Simulation summary

PBE predicts that a neutral Br-on-P antisite in RbTiPBr2 [P-6m2] (35-atom cell, from the pure elements) has a formation energy of -1.60 eV.

SCAN gives a neutral Sn-on-Se antisite (site 6 of 7) in SnGa4Se7 [Pc] (24-atom cell, from the pure elements) (remark: doubtful: it includes the strain energy of another functional's geometry) a formation energy of 2.31 eV.

PET-OMat-S+D3(BJ) (machine-learned potential) gives a neutral Al-on-As antisite (AlAs) (next to 2 Al and 2 Ga) in orthorhombic In₂GaAlAs₄ [#25] (32-atom supercell, referenced to the pure elements) a formation energy of 2.74 eV.

PBEsol predicts that a neutral S monovacancy (VS) (site 2 of 2) in monoclinic ordered PbS₀.₈Se₀.₂ [#12] (30-atom supercell, referenced to the pure elements) has a formation energy of 2.14 eV.

r2SCAN+rVV10 predicts that a neutral Pd monovacancy (VPd) in tetragonal PdCu₃ [#123] ((001) biaxial strain ε = -2%, 32-atom cell, Pd-rich limit) (remark: doubtful: it includes the strain energy of another functional's geometry) has a formation energy of 1.76 eV.

r2SCAN+rVV10 gives a neutral Sn interstitial in SrSn2As2 [R-3m] (under +1.6% of biaxial strain in the (0001) plane, 35-atom cell, from the pure elements) (remark: doubtful: it includes the strain energy of another functional's geometry) a formation energy of 3.37 eV.

SevenNet-0 (machine-learned potential) gives a neutral Mo monovacancy (VMo) in hexagonal MoNbS₄ [#187] (24-atom supercell, referenced to the pure elements) (remark: doubtful: it includes the strain energy of another functional's geometry) a formation energy of 5.84 eV.

PET-OMat-S (machine-learned potential) gives a neutral N monovacancy (v(N)) in tetragonal TiVCN [#123] (32-atom supercell, referenced to the pure elements) a formation energy of 2.08 eV.

LDA gives a neutral Ge-on-Si antisite (GeSi) in rhombohedral ordered Ge₀.₇₅Si₀.₂₅ [#166] (+1% equibiaxial strain in (0001) ∥ cubic {111}, supercell size: 32 atoms, μ at the Ge-rich limit) a formation energy of 0.08 eV.

PBE predicts that a neutral Fe vacancy in CsFeS2 [Imm2] (32-atom cell, from the pure elements) has a formation energy of 3.36 eV.

SCAN predicts that a neutral Te vacancy in Mg3SSeTe [P3m1] (54-atom cell, from the pure elements) (remark: doubtful: it includes the strain energy of another functional's geometry) has a formation energy of 3.23 eV.

vdW-DF-C09 predicts that a neutral Au monovacancy (VAu) (next to 2 Ag, 6 Au and 3 In) in trigonal Au₃AgIn [#156] (30-atom supercell, referenced to the pure elements) (remark: doubtful: it includes the strain energy of another functional's geometry) has a formation energy of 1.04 eV.

PBEsol predicts that a neutral H interstitial (Hᵢ) in triclinic ordered In₀.₅Ga₀.₅As [#1] (24-atom supercell, referenced to the pure elements) (remark: doubtful: it includes the strain energy of another functional's geometry) has a formation energy of 1.23 eV.

PBEsol gives a neutral Mo-on-Re antisite (MoRe) (site 2 of 2) in tetragonal Re₃MoO₁₂ [#123] (32-atom supercell, referenced to the pure elements) (remark: doubtful) a formation energy of -1.48 eV.

PET-MAD-S 1.6 (machine-learned potential) predicts that a neutral Si vacancy (next to 2 C) in CSi3 [P-4m2] (32-atom cell, Si-rich) has a formation energy of 0.70 eV.

PBE predicts that a neutral Ga-on-Sb antisite (GaSb) (site 3 of 5) in monoclinic ordered In₀.₂Ga₀.₈Sb [#8] (30-atom supercell, referenced to the pure elements) has a formation energy of 0.98 eV.

SevenNet-0 (machine-learned potential) predicts that a neutral S vacancy in TaWSSe3 [P3m1] (24-atom cell, from the pure elements) (remark: doubtful: it includes the strain energy of another functional's geometry) has a formation energy of 2.93 eV.

PET-OMat-S (machine-learned potential) gives a neutral N interstitial (Nᵢ) in monoclinic ordered CoGe₀.₅Si₀.₅ [#4] (32-atom supercell, referenced to the pure elements) a formation energy of 2.02 eV.

r2SCAN predicts that a neutral Pd monovacancy (VPd) (site 1 of 3) in vysotskite (PdS) [#84] (Pd-rich limit, 32-atom supercell) has a formation energy of 2.66 eV.

SevenNet-0+D3(BJ) (machine-learned potential) gives a neutral La vacancy (site 5 of 5) in La5YO9 [P3m1] (45-atom cell, from the pure elements) a formation energy of 11.43 eV.

PET-MAD-S 1.6 (machine-learned potential) predicts that a neutral F interstitial (Fᵢ) in pseudocubic CdIn₂Se₄ (28-atom supercell, referenced to the pure elements) has a formation energy of -2.21 eV.

PBEsol gives a neutral Hg-on-Zn antisite in CdHgZnTe3 [P3m1] (24-atom cell, from the pure elements) a formation energy of 0.42 eV.

MACE-MPA-0 (machine-learned potential) predicts that a neutral Mo monovacancy (VMo) (next to 6 Se) in hexagonal MoSSe [#187] (24-atom supercell, referenced to the pure elements) (remark: doubtful: it includes the strain energy of another functional's geometry) has a formation energy of 3.92 eV.

PET-MAD-S 1.6 (machine-learned potential) predicts that a neutral Zn-on-Hf antisite (ZnHf) in cubic CaHfIrZn [#216] (32-atom supercell, referenced to the pure elements) has a formation energy of 0.61 eV.